Computed values

Formula & Space group & Case & Theory & Remark & ΔE$_{sub}$ [eV] \\
\hline
MgY$_2$N & No. 194 & Co-for-Mg substitution, site fraction 1/8 & r²SCAN+rVV10 & doubtful: it includes the strain energy of another functional's geometry & 1.07 \\
tiemannite (HgSe) & - & Ca-for-Hg substitution, site fraction 1/16 & SevenNet-l3i5 (machine-learned potential) & - & -2.87 \\
Ni$_2$Ge & No. 194 & Co-for-Ni substitution (14-fold site), site fraction 1/24 & BLYP & doubtful: it includes the strain energy of another functional's geometry & 0.29 \\
Sr$_2$AlNbO$_6$ & No. 225 & Sc-for-Nb substitution, site fraction 1/4 & TM & doubtful: it includes the strain energy of another functional's geometry & 2.93 \\
GaNbO4 & C2/m & Se substituting for O (site 1 of 4), 1 in 24 & MACE-MPA-0 (machine-learned potential) & - & 4.91 \\
Ga$_2$TeS & - & Cd-for-Ga substitution (next to 1 Ga and 3 Te) in a sheet, site fraction 1/18 & WC & doubtful: it includes the strain energy of another functional's geometry & 0.79 \\
Sr4SbP2 & I-42d & In substituting for Sb, 1 in 4 & GGA-PBEsol & - & 0.95 \\
TaPd2 & Immm & Ga substituting for Pd, 1 in 18 & HSE & doubtful: it includes the strain energy of another functional's geometry & 0.10 \\